Formula	Space group	Case	Theory	Result
H2S2Sr	P-3m1	-	r2SCAN+D3(BJ)	lattice constant a 4.621 Å; lattice constant c 5.842 Å
L12 Pd3V	-	substitutional Y impurity at the vanadium site (Y_V), site fraction 1/8	r2SCAN	lattice constant a 3.906 Å; mean distance from the doped site to its 12 nearest neighbours 2.842 Å; change in volume per atom 1.901 %
Co4InSe8	F-43m	substitutional Bi impurity at the In site (Bi_In), site fraction 1/4	r2SCAN	lattice constant a 10.28 Å; mean distance from the doped site to its 4 nearest neighbours 2.655 Å; change in volume per atom 1.440 %
Co24GaSi13Zr4	P-6	-	r2SCAN	lattice constant a 8.989 Å; lattice constant c 7.124 Å
Fe5Ga2Si	I4/mmm	substitutional Hg impurity at the Ga site (Hg_Ga), 12.5% Hg doping	PBEsol	lattice constant a 3.941 Å; lattice constant c 11.48 Å; mean distance from the doped site to its 14 nearest neighbours 2.688 Å; change in volume per atom 2.054 %
Ge2Hf2Pt	C2/m	substitutional Fe impurity at the Pt site (Fe_Pt), 16.7% Fe doping	r2SCAN	lattice constant a 9.972 Å; lattice constant b 4.014 Å; lattice constant c 9.816 Å; mean distance from the doped site to its 9 nearest neighbours 2.621 Å; change in volume per atom -1.119 %
CoPd7	Fm-3m	Ag substituting for Pd (next to 2 Co and 10 Pd), 1 in 28	r2SCAN	lattice constant a 7.779 Å; mean distance from the doped site to its 12 nearest neighbours 2.768 Å; change in volume per atom 0.446 %
AlGa2PSb2	P1	-	r2SCAN	lattice constant a 4.184 Å; lattice constant b 8.366 Å; lattice constant c 9.353 Å